Computed values

Mg2Bi [I4/mmm] by LDA => density of states within about 0.2 eV of the Fermi level 0.426 states/eV per atom, mean Fermi velocity 10.13 10⁵ m/s, energy relative to the P6/mmm structure -89.60 meV/atom